{"compound": "α-cristobalite SiO₂(101) surface with 4.9 single silanol groups/nm²", "system": "reaction O-WF5* + glycol → O-WF4(OCH2CH2OH)* + HF (co-reactant's ligand exchange; following O-H* + WF6 → O-WF5* + HF; the grafted W is bonded to one O of the surface), cell area 1.63 nm²", "method": "r2SCAN+rVV10", "position of the slab's highest filled level on the vacuum scale following the reaction and release of any volatile product [eV]": -7.82, "E_LUMO − E_vac of the slab after reaction, with any gaseous byproduct removed [eV]": -4.12, "reaction-induced change in the cell's outward surface dipole, with any gaseous byproduct removed, relative to the surface before the step [e Å]": 0.53}
{"compound": "β-Si₃N₄(0001) terminated with 6.0 NH₂ and 6.0 NH groups per nm²", "system": "reaction N-H* + Pt(MeCp)Me3 → N-Pt(MeCp)Me2* + CH4 (first ligand exchange), cell area 1.50 nm²", "method": "r2SCAN+rVV10", "vacuum-aligned highest occupied eigenvalue of the initial slab [eV]": -4.24, "lowest unoccupied orbital energy of the unreacted slab on the vacuum scale [eV]": -0.54, "position of the slab's highest filled level on the vacuum scale following the reaction and release of any volatile product [eV]": -4.05, "E_LUMO − E_vac of the slab after reaction, with any gaseous byproduct removed [eV]": -1.78}